Calculated properties

According to DFT (r2SCAN), ZrN (Fm-3m) (sheared along [1-10] on the (110) plane with hydrostatic pressure held at 8 GPa, remaining stresses relaxed, stress and strain referenced to the hydrostatically compressed crystal) (remark: past the first instability in r2SCAN) has a minimum Zr–N distance at maximum stress among atoms that are neighbors in the unstrained crystal of 2.14 Å and a maximum Zr–N bond length at peak stress (bonds as defined in the unstrained crystal) of 2.60 Å.